Formula, Space group, Case, Functional, Result, observed
ferroelectric LiNbO3, R3c, -, DFT-PBE, a-axis length 5.189 angstrom; unit-cell edge length c 14.01 angstrom; ρ 4.507 g/cm³; mean nearest-neighbor separation 1.925 angstrom; min. O–1NN distance 1.886 angstrom; longest center-to-vertex distance in the O coordination polyhedron 2.266 angstrom, "a = 5.147, c = 13.856 Å (trigonal, distorted ilmenite type, single crystal), density = 4.644 g/cm³ (single crystal, congruent composition)"
Si2GeO6, C222, -2% biaxial strain in the (001) plane, DFT-r2SCAN, a-axis length 5.017 angstrom; b lattice parameter 8.844 angstrom; unit-cell edge length c 5.795 angstrom; ρ 2.904 g/cm³; mean nearest-neighbor separation 1.618 angstrom; min. Ge–1NN distance 1.723 angstrom, -